Computed values

| formula | symmetry | system | method | remark | result |
|---|---|---|---|---|---|
| 4H-SiC | P63mc | interstitial C next to interstitial C, 4H polytype, charge +1, spin 1/2, about Cs symmetry, nucleus: C with 4 Si at 1.80 to 1.90 Å, 2.8 Å from the atom with the most spin, mean of 2 alike | DD-PBE0 on HSE06 geometries | - | isotropic ¹³C hyperfine coupling a 17.0 MHz; axial ¹³C hyperfine coupling b (A∥ = a + 2b) 7.05 MHz; net spin on the atom (in its Voronoi cell) 0.063 electrons |
| alpha-quartz SiO2 | P3221 | C on Si's site next to interstitial Cu, charge 0, spin 1/2, about C2 symmetry, nucleus: C with 2 O at 1.28 Å and 1 Cu at 1.91 Å, part of the defect, 1.91 Å from the atom with the most spin | HSE06 hybrid DFT | - | isotropic ¹³C hyperfine coupling a 341 MHz; axial ¹³C hyperfine coupling b (A∥ = a + 2b) 15.2 MHz; net spin on the atom (in its Voronoi cell) 0.163 electrons; net s spin on the atom (in its PAW sphere) 0.045 electrons; net p spin on the atom (in its PAW sphere) 0.079 electrons |
| cubic carbon | No. 227 | Ti_C defect, charge -1, spin 1/2, about D2d symmetry, nucleus: C with 4 C at 1.54 to 1.56 Å, 2.95 Å from the atom with the most spin, mean of 8 alike | DD-PBE0 on HSE06 geometries | - | isotropic ¹³C hyperfine coupling a 3.25 MHz; axial ¹³C hyperfine coupling b (A∥ = a + 2b) 0.65 MHz; net spin on the atom (in its Voronoi cell) 0.004 electrons |
| β-trisilicon tetranitride | - | C_Si-v_N complex, charge 0, spin 1/2, on the N site with 3 Si at a mean 1.73 Å, about Cs symmetry, nucleus: C with 3 N at 1.45 to 1.46 Å, part of the defect and with the most spin | PBEsol on HSE06 geometries | - | isotropic ¹³C hyperfine coupling a 195 MHz; axial ¹³C hyperfine coupling b (A∥ = a + 2b) 61.1 MHz; net spin on the atom (in its Voronoi cell) 0.549 electrons |
| monoclinic gallium sesquioxide | - | C_O defect, charge +3, spin 1/2, on the O site with 3 Ga at a mean 1.91 Å, about C1 symmetry, nucleus: C with 2 O at 1.37 to 1.40 Å and 1 Ga at 2.01 Å, part of the defect and with the most spin | HSE06 hybrid DFT | this charge is never the stable one | isotropic ¹³C hyperfine coupling a 125 MHz; axial ¹³C hyperfine coupling b (A∥ = a + 2b) 69.3 MHz; net spin on the atom (in its Voronoi cell) 0.648 electrons; net s spin on the atom (in its PAW sphere) 0.029 electrons; net p spin on the atom (in its PAW sphere) 0.353 electrons |
| baddeleyite-type hafnium(IV) oxide | - | C_O-Si_Hf complex, charge +3, spin 1/2, on the O site with 3 Hf at a mean 2.08 Å, about C1 symmetry, nucleus: C with 2 O at 1.33 to 1.38 Å, 1 Si at 1.84 Å and 1 Hf at 2.71 Å, part of the defect and with the most spin | HSE06 hybrid DFT | - | isotropic ¹³C hyperfine coupling a 121 MHz; axial ¹³C hyperfine coupling b (A∥ = a + 2b) 55.2 MHz; net spin on the atom (in its Voronoi cell) 0.569 electrons; net s spin on the atom (in its PAW sphere) 0.026 electrons; net p spin on the atom (in its PAW sphere) 0.278 electrons |
| elemental silicon-I | - | C_Si-N_i complex, charge 0, spin 1/2, about C1 symmetry, nucleus: C with 4 Si at 1.91 to 2.01 Å, part of the defect, 1.91 Å from the atom with the most spin | PBEsol on HSE06 geometries | - | isotropic ¹³C hyperfine coupling a 24.8 MHz; axial ¹³C hyperfine coupling b (A∥ = a + 2b) 2.05 MHz; net spin on the atom (in its Voronoi cell) 0.030 electrons |
| Si2N2O | Cmc21 | C on N's site next to C on N's site, charge +1, spin 1/2, about C1 symmetry, nucleus: C with 3 Si at 1.82 to 1.87 Å, part of the defect and with the most spin | DD-PBE0 on HSE06 geometries | this charge is never the stable one | isotropic ¹³C hyperfine coupling a 49.2 MHz; axial ¹³C hyperfine coupling b (A∥ = a + 2b) 61.3 MHz; net spin on the atom (in its Voronoi cell) 0.659 electrons |
| monoclinic zirconium(IV) oxide | No. 14 | C_O-v_O complex, charge +1, spin 1/2, on the O site with 4 Zr at a mean 2.21 Å and the O site with 3 Zr at a mean 2.09 Å, about C1 symmetry, nucleus: C with 4 Zr at 2.14 to 2.39 Å, part of the defect and with the most spin | DD-PBE0 on HSE06 geometries | this charge is never the stable one | isotropic ¹³C hyperfine coupling a 26.6 MHz; axial ¹³C hyperfine coupling b (A∥ = a + 2b) 57.1 MHz; net spin on the atom (in its Voronoi cell) 0.684 electrons |
| c-diindium trioxide | - | C_O-v_O complex, charge +1, spin 1/2, about C1 symmetry, nucleus: C with 4 In at 2.11 to 2.45 Å, part of the defect and with the most spin | DD-PBE0 on HSE06 geometries | this charge is never the stable one | isotropic ¹³C hyperfine coupling a 64.8 MHz; axial ¹³C hyperfine coupling b (A∥ = a + 2b) 59.7 MHz; net spin on the atom (in its Voronoi cell) 0.735 electrons |
| corundum (aluminum(III) oxide) | - | C_O defect, charge -1, spin 1/2, about C2 symmetry, nucleus: C with 4 Al at 1.88 to 1.97 Å, part of the defect and with the most spin | r2SCAN on HSE06 geometries | in a test radical the isotropic part was over 25% off the all-electron value | isotropic ¹³C hyperfine coupling a 79.1 MHz; axial ¹³C hyperfine coupling b (A∥ = a + 2b) 66.0 MHz |